Calculated properties

NbTa2Ge6 (001) (space group #21) (20.4 Å thick) was studied in PBE, where its N(E) within ~0.2 eV of EF equals 0.576 states/eV per atom.

NiPtSi2 (100) (space group #31) (7.0 Å thick) was studied in r²SCAN+rVV10, where its N(E) within ~0.2 eV of EF equals 0.401 states/eV per atom.

The (100) surface of HfZrN (space group Pmn21) (8.2 Å film) was studied in PBE, where its N(E) within ~0.2 eV of EF equals 0.808 states/eV per atom.

α-Ti (0001) (20.4 Å thick) was studied in optB88-vdW, where its N(E) within ~0.2 eV of EF equals 1.258 states/eV per atom.

Within r²SCAN+rVV10, RuMoN2 (11-20) (space group #194) (4.3 Å thick) is found to have a N(E) within ~0.2 eV of EF of 0.735 states/eV per atom.

Within PBEsol, AlMoTi2 (space group #225) is found to have a N(E) within ~0.2 eV of EF of 0.708 states/eV per atom and an average Fermi velocity of 3.161 10⁵ m/s.

The (001) surface of CaAg (space group Cmcm) (11.7 Å film) was studied in LDA, where its N(E) within ~0.2 eV of EF equals 0.696 states/eV per atom.

Within PBE, Ni2Rh3 (100) (space group #12) (11.3 Å thick) is found to have a N(E) within ~0.2 eV of EF of 1.909 states/eV per atom, a spin polarisation near the Fermi level of -8.62 % and a largest single-site spin moment (m_max) of 0.518 μB.

The (111) surface of CoAl3 (space group Pm-3m) (10.9 Å film) was studied in PBEsol, where its N(E) within ~0.2 eV of EF equals 0.481 states/eV per atom.

Within RPBE, NiTiSi2 (001) (space group #59) (9.7 Å thick) is found to have a N(E) within ~0.2 eV of EF of 0.708 states/eV per atom.

Within r2SCAN, the (100) surface of IrNiSi2 (space group Pmn21) (7.0 Å film) is found to have a N(E) within ~0.2 eV of EF of 0.465 states/eV per atom.

Within PBE, the (110) surface of B2 PdAl (space group Pm-3m) (4.4 Å film) is found to have a N(E) within ~0.2 eV of EF of 0.496 states/eV per atom.